{"compound": "Ti3FeAl3Si2", "space_group": "P-62m", "method": "DFT-r2SCAN", "bulk elastic modulus [GPa]": 132}
{"compound": "Y3Rh4In", "space_group": "R-3m", "method": "DFT-r2SCAN", "bulk elastic modulus [GPa]": 126}